DFT results

Compound  Space group  System  Method  Separation of the Fe acceptor level EA from the nearer of EV and EC [eV]
Ca₂B₂S₅  C2/c, no. 15  substitutional iron on the boron site  derived from HSE06, and from the study of a defect (r2SCAN, against HSE06's band edges)  1.62